Relaxed structures from a DFT study of In on Si's site at the Frank partial of vacancy type in Si (Fd-3m)

They can include metastable forms and reference structures, such as a clean host or a free molecule. Learned potentials proposed many of the starting structures, and made any amorphous part.

The defect in the dipole's cell (InSi615, charge -1), relaxed in r2SCAN:
616
Lattice="21.269 -20.057 -2.2998 19.0102 20.057 1.6686 0 0 15.3992" pbc="T T T"
Si 31.863 -7.055 -0.558
Si 34.044 -6.059 -0.585
Si 34.058 -3.669 -0.608
Si 29.574 -3.163 -0.603
Si 36.287 -2.789 -0.622
Si 23.002 -13.381 -0.361
Si 23.031 -11.03 -0.365
Si 29.718 -10.595 -0.448
Si 25.259 -10.158 -0.395
Si 25.289 -7.8 -0.395
Si 20.737 -7.296 -0.358
Si 27.478 -6.799 -0.435
Si 20.731 -4.989 -0.352
Si 27.503 -4.428 -0.419
Si 22.931 -4.211 -0.362
Si 18.595 -1.136 -0.366
Si 18.468 -17.276 -0.327
Si 20.732 -16.522 -0.338
Si 20.748 -14.172 -0.34
Si 16.185 -13.325 -0.304
Si 16.2 -10.962 -0.295
Si 18.482 -10.341 -0.33
Si 18.498 -8.023 -0.337
Si 14.019 -6.883 -0.293
Si 14.037 -4.549 -0.329
Si 16.342 -4.171 -0.344
Si 22.758 -1.931 -0.29
Si 11.759 -9.718 -0.196
Si 11.73 -7.33 -0.164
Si 24.865 -1.108 -0.217
Si 7.359 -6.051 -0.084
Si 24.845 1.158 -0.12
Si 7.393 -3.634 -0.043
Si 9.664 -2.887 -0.048
Si 2.822 -0.379 0.042
Si 27.123 1.401 0.035
Si 7.315 0.44 0.129
Si 9.549 -0.349 0.241
Si 30.729 0.366 1.063
Si 32.967 -0.422 1.185
Si 30.735 -3.897 1.319
Si 32.912 -2.864 1.302
Si 13.179 -1.369 1.276
Si 39.706 -0.378 1.303
Si 37.46 0.397 1.278
Si 30.726 -6.323 1.371
Si 15.457 -1.139 1.433
Si 30.598 2.93 1.395
Si 32.883 3.651 1.354
Si 32.919 6.071 1.404
Si 26.375 -13.253 1.537
Si 26.401 -10.876 1.525
Si 28.581 -9.877 1.484
Si 28.617 -7.488 1.478
Si 24.125 -7.134 1.538
Si 26.311 -3.855 1.529
Si 15.432 1.126 1.53
Si 28.544 7.381 1.504
Si 28.514 9.757 1.531
Si 21.877 -17.285 1.581
Si 24.131 -16.486 1.572
Si 17.32 -14.125 1.613
Si 24.148 -14.123 1.561
Si 19.598 -13.423 1.589
Si 19.625 -11.084 1.59
Si 21.879 -10.314 1.564
Si 15.107 -10.099 1.638
Si 21.898 -7.981 1.563
Si 15.106 -7.755 1.626
Si 17.396 -7.244 1.591
Si 17.419 -4.946 1.581
Si 24.123 -4.806 1.554
Si 19.636 -4.226 1.576
Si 12.967 -3.657 1.594
Si 19.608 -1.921 1.568
Si 21.749 -1.148 1.63
Si 17.539 1.948 1.605
Si 26.257 6.911 1.623
Si 24.081 10.982 1.618
Si 24.095 13.343 1.625
Si 12.833 -10.651 1.711
Si 26.071 -1.566 1.714
Si 21.7 1.153 1.681
Si 17.355 4.227 1.679
Si 23.916 4.194 1.679
Si 12.774 4.42 1.737
Si 26.208 4.578 1.675
Si 19.554 5.006 1.67
Si 19.546 7.313 1.677
Si 14.992 7.806 1.713
Si 21.784 8.041 1.657
Si 15.025 10.165 1.714
Si 21.799 10.36 1.651
Si 17.252 11.043 1.685
Si 17.282 13.395 1.681
Si 19.537 14.189 1.662
Si 19.566 16.539 1.668
Si 21.839 17.294 1.66
Si 8.411 -6.989 1.828
Si 10.658 -6.371 1.787
Si 10.663 -3.952 1.835
Si 23.841 1.92 1.784
Si 12.803 6.798 1.752
Si 10.569 10.598 1.766
Si 3.979 -3.549 1.91
Si 6.249 -2.799 1.898
Si 4.001 2.803 1.944
Si 10.694 3.145 1.931
Si 6.235 3.662 1.935
Si 6.245 6.057 1.909
Si 8.422 7.057 1.877
Si 6.198 -0.386 2.028
Si 27.685 0.142 2.017
Si 3.962 0.41 1.979
Si 10.568 0.679 2.222
Si 29.721 -0.666 2.937
Si 12.606 -0.121 3.143
Si 34.082 0.405 3.138
Si 34.047 -3.65 3.232
Si 29.592 -3.135 3.233
Si 36.283 -2.787 3.225
Si 36.319 -0.391 3.19
Si 31.866 -7.055 3.292
Si 34.041 -6.047 3.259
Si 34.027 2.822 3.266
Si 36.303 3.567 3.26
Si 31.865 7.016 3.348
Si 29.719 -10.595 3.402
Si 27.482 -6.789 3.414
Si 27.511 -4.41 3.429
Si 16.452 -1.903 3.379
Si 14.223 1.581 3.449
Si 29.623 3.97 3.357
Si 29.619 6.394 3.391
Si 18.441 -17.275 3.512
Si 20.717 -16.523 3.503
Si 20.745 -14.172 3.509
Si 23.001 -13.381 3.488
Si 16.183 -13.327 3.548
Si 23.031 -11.029 3.484
Si 18.48 -10.343 3.521
Si 25.259 -10.155 3.455
Si 18.497 -8.024 3.513
Si 25.292 -7.795 3.454
Si 20.736 -7.297 3.492
Si 20.729 -4.991 3.498
Si 14.036 -4.551 3.52
Si 16.341 -4.172 3.505
Si 22.928 -4.212 3.489
Si 18.593 -1.137 3.483
Si 18.543 1.162 3.534
Si 25.169 10.121 3.538
Si 27.441 10.683 3.468
Si 16.198 -10.964 3.556
Si 14.018 -6.885 3.556
Si 22.754 -1.933 3.56
Si 24.861 -1.111 3.634
Si 20.684 1.936 3.597
Si 27.313 3.68 3.582
Si 13.971 3.866 3.637
Si 20.635 4.242 3.598
Si 16.158 4.818 3.612
Si 22.846 4.965 3.599
Si 16.158 7.145 3.63
Si 22.881 7.264 3.582
Si 25.17 7.777 3.551
Si 18.383 7.996 3.605
Si 18.403 10.329 3.605
Si 13.886 10.881 3.646
Si 20.655 11.101 3.58
Si 13.914 13.256 3.636
Si 20.683 13.44 3.582
Si 16.138 14.137 3.61
Si 22.959 14.144 3.558
Si 16.16 16.501 3.602
Si 18.418 17.301 3.596
Si 11.758 -9.719 3.655
Si 11.728 -7.331 3.686
Si 24.834 1.155 3.731
Si 11.669 7.492 3.69
Si 11.706 9.881 3.685
Si 7.357 -6.043 3.766
Si 7.393 -3.629 3.806
Si 9.664 -2.886 3.802
Si 9.552 3.893 3.85
Si 9.563 6.324 3.8
Si 2.823 -0.379 3.892
Si 0.577 0.395 3.868
Si 27.111 1.387 3.889
Si 7.371 2.876 3.862
Si 7.315 0.44 3.979
Si 9.55 -0.348 4.09
Si 30.731 0.362 4.926
Si 32.968 -0.423 5.04
Si 13.178 -1.37 5.126
Si 37.457 0.396 5.129
Si 30.725 -6.317 5.216
Si 30.734 -3.884 5.165
Si 32.915 -2.863 5.156
Si 39.705 -0.377 5.153
Si 30.612 2.906 5.224
Si 32.885 3.649 5.216
Si 28.581 -9.876 5.332
Si 28.618 -7.486 5.326
Si 15.456 -1.14 5.283
Si 32.917 6.07 5.258
Si 28.551 7.353 5.339
Si 21.876 -17.285 5.42
Si 24.131 -16.486 5.415
Si 24.148 -14.123 5.409
Si 19.597 -13.423 5.439
Si 26.375 -13.252 5.386
Si 19.624 -11.084 5.44
Si 26.401 -10.875 5.373
Si 21.879 -10.313 5.413
Si 21.898 -7.981 5.412
Si 17.395 -7.244 5.441
Si 24.125 -7.133 5.387
Si 17.417 -4.946 5.431
Si 24.124 -4.805 5.403
Si 19.635 -4.227 5.426
Si 26.313 -3.854 5.379
Si 12.967 -3.658 5.444
Si 19.606 -1.921 5.418
Si 15.43 1.125 5.38
Si 28.518 9.742 5.369
Si 17.319 -14.126 5.465
Si 15.107 -10.1 5.489
Si 15.106 -7.755 5.476
Si 21.747 -1.147 5.48
Si 21.697 1.153 5.532
Si 17.537 1.947 5.455
Si 17.346 4.225 5.529
Si 23.938 4.189 5.515
Si 26.245 4.566 5.507
Si 19.54 5.007 5.521
Si 26.261 6.903 5.468
Si 19.542 7.314 5.526
Si 21.779 8.044 5.507
Si 21.797 10.362 5.5
Si 17.253 11.043 5.535
Si 24.078 10.985 5.468
Si 24.094 13.346 5.475
Si 17.283 13.396 5.531
Si 19.538 14.189 5.512
Si 19.567 16.539 5.518
Si 21.84 17.294 5.511
Si 12.833 -10.652 5.563
Si 10.658 -6.371 5.637
Si 26.067 -1.567 5.566
Si 23.839 1.918 5.637
Si 12.775 4.419 5.588
Si 12.804 6.796 5.601
Si 14.993 7.804 5.564
Si 15.027 10.163 5.565
Si 10.571 10.598 5.617
Si 8.411 -6.989 5.671
Si 10.663 -3.952 5.685
Si 6.25 -2.799 5.75
Si 8.424 7.058 5.727
Si 3.979 -3.55 5.76
Si 3.963 0.41 5.829
Si 4.007 2.803 5.793
Si 10.695 3.145 5.782
Si 6.239 3.663 5.785
Si 6.246 6.058 5.759
Si 6.199 -0.387 5.879
Si 27.683 0.137 5.873
Si 10.568 0.679 6.073
Si 29.719 -0.67 6.798
Si 36.318 -0.392 7.043
Si 12.606 -0.122 6.993
Si 34.078 0.404 6.996
Si 31.868 -7.06 7.134
Si 34.042 -6.048 7.108
Si 34.049 -3.651 7.085
Si 29.593 -3.14 7.086
Si 36.284 -2.787 7.077
Si 34.026 2.82 7.131
Si 36.302 3.566 7.113
Si 29.719 -10.596 7.25
Si 16.452 -1.902 7.229
Si 29.621 3.969 7.172
Si 29.618 6.393 7.238
Si 31.865 7.014 7.202
Si 20.731 -16.522 7.345
Si 23.002 -13.38 7.337
Si 23.032 -11.028 7.333
Si 25.26 -10.155 7.304
Si 25.292 -7.795 7.303
Si 20.736 -7.297 7.342
Si 27.482 -6.79 7.264
Si 20.729 -4.99 7.347
Si 27.51 -4.412 7.279
Si 22.928 -4.212 7.338
Si 18.594 -1.137 7.334
Si 14.222 1.581 7.3
Si 27.44 10.684 7.305
Si 18.466 -17.275 7.351
Si 20.748 -14.171 7.358
Si 16.184 -13.326 7.399
Si 16.199 -10.963 7.406
Si 18.481 -10.342 7.371
Si 18.497 -8.024 7.363
Si 14.018 -6.884 7.406
Si 14.036 -4.55 7.37
Si 16.341 -4.171 7.355
Si 22.751 -1.932 7.41
Si 18.542 1.163 7.385
Si 20.683 1.937 7.448
Si 27.315 3.676 7.435
Si 20.635 4.243 7.437
Si 22.847 4.965 7.429
Si 22.881 7.263 7.426
Si 25.17 7.776 7.395
Si 25.169 10.12 7.382
Si 20.656 11.101 7.431
Si 20.683 13.44 7.432
Si 22.96 14.144 7.409
Si 18.416 17.302 7.445
Si 11.758 -9.719 7.507
Si 11.729 -7.331 7.536
Si 24.858 -1.11 7.486
Si 13.971 3.865 7.489
Si 16.158 4.817 7.466
Si 16.159 7.144 7.481
Si 11.671 7.489 7.539
Si 18.383 7.996 7.457
Si 11.709 9.877 7.532
Si 18.403 10.328 7.456
Si 13.885 10.885 7.493
Si 13.912 13.263 7.481
Si 16.138 14.138 7.459
Si 16.158 16.502 7.451
Si 7.359 -6.051 7.616
Si 24.836 1.156 7.584
Si 9.563 6.323 7.65
Si 7.394 -3.634 7.657
Si 9.664 -2.887 7.652
Si 2.824 -0.379 7.741
Si 0.578 0.395 7.717
Si 27.115 1.382 7.745
Si 7.372 2.876 7.713
Si 9.552 3.892 7.701
Si 7.316 0.44 7.83
Si 9.55 -0.349 7.941
Si 30.719 0.356 8.787
Si 32.962 -0.425 8.897
Si 30.742 -3.911 9.007
Si 32.914 -2.869 9.009
Si 13.179 -1.37 8.976
Si 39.708 -0.378 9.001
Si 37.462 0.396 8.978
Si 30.73 -6.333 9.058
Si 15.457 -1.139 9.133
Si 30.597 2.925 9.054
Si 32.883 3.646 9.08
Si 32.918 6.068 9.112
Si 26.374 -13.253 9.235
Si 26.401 -10.877 9.223
Si 28.581 -9.879 9.181
Si 28.617 -7.491 9.175
Si 24.126 -7.133 9.236
Si 26.311 -3.856 9.228
Si 15.431 1.126 9.23
Si 28.544 7.381 9.176
Si 28.512 9.757 9.208
Si 21.87 -17.285 9.274
Si 24.126 -16.487 9.267
Si 17.325 -14.125 9.315
Si 24.146 -14.123 9.26
Si 19.6 -13.421 9.288
Si 19.628 -11.081 9.289
Si 21.881 -10.312 9.263
Si 15.11 -10.096 9.339
Si 21.9 -7.98 9.262
Si 15.108 -7.753 9.325
Si 17.397 -7.242 9.291
Si 17.419 -4.945 9.281
Si 24.123 -4.806 9.252
Si 19.637 -4.225 9.276
Si 12.967 -3.658 9.294
Si 19.608 -1.919 9.268
Si 21.749 -1.146 9.332
Si 17.538 1.948 9.306
Si 26.212 4.573 9.342
Si 26.259 6.907 9.312
Si 24.081 10.982 9.317
Si 24.095 13.343 9.325
Si 12.837 -10.656 9.413
Si 26.064 -1.568 9.416
Si 21.7 1.154 9.382
Si 17.355 4.226 9.38
Si 23.917 4.195 9.351
Si 12.774 4.419 9.439
Si 19.553 5.006 9.371
Si 19.546 7.313 9.376
Si 14.993 7.804 9.413
Si 21.784 8.041 9.357
Si 15.026 10.163 9.411
Si 21.8 10.36 9.35
Si 17.253 11.043 9.385
Si 17.283 13.395 9.38
Si 19.538 14.189 9.362
Si 19.567 16.539 9.367
Si 21.84 17.294 9.36
Si 8.413 -6.997 9.524
Si 10.658 -6.372 9.487
Si 10.663 -3.953 9.535
Si 23.84 1.923 9.488
Si 12.804 6.796 9.452
Si 10.572 10.595 9.461
Si 3.979 -3.551 9.61
Si 6.25 -2.801 9.599
Si 4.001 2.803 9.643
Si 10.695 3.144 9.633
Si 6.235 3.662 9.634
Si 6.245 6.057 9.608
Si 8.423 7.057 9.575
Si 6.198 -0.388 9.729
Si 27.686 0.126 9.73
Si 3.962 0.409 9.679
Si 10.568 0.679 9.923
Si 29.706 -0.75 10.628
Si 12.606 -0.121 10.843
Si 34.084 0.401 10.849
Si 34.058 -3.67 10.928
Si 29.586 -3.184 10.916
Si 36.286 -2.79 10.925
Si 36.32 -0.394 10.889
Si 36.331 3.565 10.943
Si 29.562 4.046 10.935
Si 31.864 -7.056 10.99
Si 34.044 -6.059 10.953
Si 34.074 2.824 10.974
Si 29.718 -10.596 11.101
Si 27.479 -6.801 11.114
Si 27.504 -4.429 11.127
Si 16.453 -1.902 11.079
Si 29.607 6.422 11.059
Si 31.866 7.012 11.055
Si 18.448 -17.276 11.211
Si 20.72 -16.524 11.202
Si 20.745 -14.173 11.209
Si 23 -13.382 11.188
Si 16.197 -13.302 11.247
Si 23.031 -11.03 11.183
Si 18.492 -10.33 11.22
Si 25.259 -10.158 11.154
Si 18.505 -8.014 11.213
Si 25.29 -7.8 11.153
Si 20.742 -7.29 11.192
Si 20.734 -4.985 11.197
Si 14.036 -4.551 11.22
Si 16.342 -4.171 11.205
Si 22.933 -4.208 11.188
Si 18.595 -1.136 11.184
Si 18.545 1.164 11.235
Si 14.223 1.581 11.15
Si 27.296 3.698 11.249
Si 25.174 7.774 11.246
Si 25.171 10.118 11.233
Si 27.444 10.674 11.161
Si 16.215 -10.947 11.255
Si 14.019 -6.884 11.256
Si 22.757 -1.928 11.261
Si 24.864 -1.105 11.339
Si 20.686 1.937 11.298
Si 13.974 3.866 11.339
Si 20.647 4.243 11.293
Si 16.161 4.818 11.314
Si 22.862 4.964 11.289
Si 16.159 7.146 11.33
Si 22.885 7.262 11.278
Si 18.385 7.995 11.306
Si 18.404 10.328 11.305
Si 13.886 10.881 11.341
Si 20.657 11.1 11.28
Si 13.914 13.255 11.327
Si 20.683 13.439 11.282
Si 16.138 14.136 11.308
Si 22.96 14.143 11.258
Si 16.16 16.5 11.3
Si 18.418 17.301 11.294
Si 11.759 -9.721 11.354
Si 11.729 -7.332 11.386
Si 24.852 1.161 11.429
Si 11.669 7.491 11.389
Si 11.706 9.88 11.383
Si 7.36 -6.052 11.466
Si 7.394 -3.635 11.507
Si 9.664 -2.887 11.502
Si 9.562 6.323 11.499
Si 2.823 -0.38 11.591
Si 0.576 0.394 11.567
Si 27.133 1.401 11.587
Si 7.369 2.876 11.562
Si 9.55 3.892 11.55
Si 7.315 0.44 11.679
Si 9.55 -0.349 11.79
Si 30.736 0.182 12.6
Si 32.985 -0.49 12.734
Si 13.179 -1.37 12.826
Si 37.459 0.395 12.828
Si 30.724 -6.319 12.917
Si 30.733 -3.891 12.87
Si 32.938 -2.904 12.857
Si 39.706 -0.378 12.852
In 30.58 2.817 12.944
Si 33.01 3.677 12.917
Si 28.581 -9.879 13.032
Si 28.618 -7.49 13.027
Si 15.457 -1.139 12.983
Si 32.95 6.076 12.957
Si 28.552 7.353 13.039
Si 21.87 -17.285 13.126
Si 24.126 -16.487 13.118
Si 24.146 -14.123 13.11
Si 19.6 -13.421 13.139
Si 26.374 -13.254 13.086
Si 19.628 -11.082 13.14
Si 26.401 -10.877 13.074
Si 21.881 -10.312 13.114
Si 21.9 -7.979 13.112
Si 17.398 -7.241 13.141
Si 24.126 -7.133 13.087
Si 17.42 -4.944 13.131
Si 24.127 -4.805 13.102
Si 19.638 -4.224 13.126
Si 26.315 -3.852 13.079
Si 12.967 -3.658 13.143
Si 19.609 -1.918 13.118
Si 15.432 1.126 13.08
Si 28.519 9.739 13.068
Si 17.325 -14.126 13.163
Si 15.111 -10.095 13.187
Si 15.109 -7.752 13.176
Si 21.751 -1.145 13.181
Si 21.705 1.155 13.23
Si 17.539 1.948 13.156
Si 17.356 4.227 13.229
Si 23.948 4.193 13.213
Si 26.252 4.573 13.202
Si 19.554 5.006 13.221
Si 26.262 6.907 13.166
Si 19.547 7.313 13.226
Si 21.785 8.041 13.207
Si 21.8 10.359 13.2
Si 17.252 11.043 13.235
Si 24.082 10.981 13.167
Si 24.095 13.343 13.175
Si 17.282 13.395 13.23
Si 19.537 14.188 13.211
Si 19.566 16.538 13.217
Si 21.84 17.293 13.21
Si 12.838 -10.654 13.26
Si 10.659 -6.372 13.336
Si 26.08 -1.561 13.265
Si 23.847 1.921 13.333
Si 12.774 4.42 13.288
Si 12.803 6.798 13.302
Si 14.993 7.806 13.263
Si 15.025 10.165 13.263
Si 10.569 10.597 13.314
Si 8.413 -6.997 13.374
Si 10.663 -3.953 13.385
Si 6.25 -2.801 13.448
Si 8.422 7.057 13.425
Si 3.979 -3.551 13.46
Si 3.962 0.409 13.528
Si 4 2.803 13.493
Si 10.694 3.145 13.482
Si 6.234 3.662 13.484
Si 6.244 6.057 13.458
Si 6.198 -0.388 13.578
Si 27.703 0.144 13.569
Si 10.568 0.679 13.772
Si 29.715 -0.723 14.495
Si 36.316 -0.394 14.74
Si 12.606 -0.121 14.693
Si 34.079 0.403 14.679
Si 34.077 2.824 14.825
Si 36.334 3.563 14.832
Si 16.453 -1.901 14.929
Si 31.866 7.014 14.894
Si 14.223 1.581 14.999
Si 29.549 4.051 14.995
Si 29.606 6.428 14.971
Si 27.445 10.673 15.012
Si 18.546 1.164 15.084
Si 20.688 1.937 15.146
Si 20.649 4.243 15.141
Si 22.864 4.964 15.137
Si 22.885 7.262 15.129
Si 25.174 7.775 15.097
Si 25.172 10.118 15.084
Si 20.657 11.1 15.13
Si 20.683 13.439 15.132
Si 22.96 14.143 15.108
Si 18.417 17.301 15.144
Si 27.279 3.706 15.169
Si 13.973 3.866 15.188
Si 16.161 4.819 15.163
Si 16.159 7.146 15.18
Si 11.669 7.492 15.239
Si 18.385 7.996 15.155
Si 11.705 9.881 15.234
Si 18.403 10.328 15.155
Si 13.885 10.884 15.193
Si 13.911 13.26 15.181
Si 16.138 14.137 15.158
Si 16.159 16.5 15.151
Si 9.562 6.324 15.349
Si 0.576 0.394 15.417
Si 7.369 2.877 15.412
Si 9.55 3.893 15.399
